Simulation summary

r²SCAN predicts that CrPt9Ga2 intermetallic (space group P4/mmm, tetragonal) has an average volume of chromium atoms by Bader partitioning of 9.4 Å3, an average volume of platinum atoms by Bader partitioning of 16.5 Å3 and an average volume of gallium atoms by Bader partitioning of 10.3 Å3. r²SCAN+rVV10 gives C12H32Br2CoO10 (space group P-1, triclinic) a ΔE_hull of 158 meV atom⁻¹, an E_coh per atom of 4.09 eV/atom and a density of 1.82 g cm⁻³. r²SCAN predicts that TlIn5S8 (space group Cm) has a Tl 6s orbital occupancy per atom of 1.9, a thallium 6s band centre (filled states only, valence band top at zero) of -3.96 eV, a Tl 6p orbital occupancy per atom of 0.8, an In 5s orbital occupancy per atom of 0.9, an indium 5s band centre (filled states only, valence band top at zero) of -5.60 eV and an In 5p orbital occupancy per atom of 1.5. r²SCAN+rVV10 gives potassium silver uranium selenide (K2AgU2Se6) (space group C2/m, monoclinic) a uranium 5f band centre (filled states only, valence band top at zero) of -1.16 eV, a Se 4p orbital occupancy per atom of 4.5 and a selenium 4p band centre (filled states only, valence band top at zero) of -2.52 eV. r²SCAN predicts that MnFe3Ga2 intermetallic (space group C2/c, monoclinic) has a Mn 3d orbital occupancy per atom of 5.8, a Mn 3d-band center vs. EF (occupied states) of -2.02 eV, a Fe 3d orbital occupancy per atom of 6.8, a Fe 3d-band center vs. EF (occupied states) of -2.17 eV, a Ga 4s orbital occupancy per atom of 1.2 and a Ga 4s-band center vs. EF (occupied states) of -7.45 eV. r²SCAN predicts that calcium hafnium iridium oxide (CaHfIrO6) (space group P-31c, trigonal) has a cell volume per atom of 13 Å3/atom. r²SCAN gives GaAlSn intermetallic (space group F-43m, cubic) a cell volume per atom of 23 Å3/atom. r²SCAN+rVV10 gives (C2H10N2)(C4H2O4) (space group P-1, triclinic) a zz component of the N electric-field-gradient tensor in its principal axis system of 3.14 ×10²¹ V/m², a η of the EFG at N of 0.40, a N quadrupolar coupling magnitude of 1.55 MHz and a highest N NQR frequency of 1.32 MHz.